Computed values

formula	symmetry	system	theory	remark	ΔE_f [eV]
shandite Co3Sn2Se2	R-3m	neutral Se vacancy, 28-atom cell, from the pure elements	r²SCAN+rVV10	doubtful: it includes the strain energy of another functional's geometry	2.02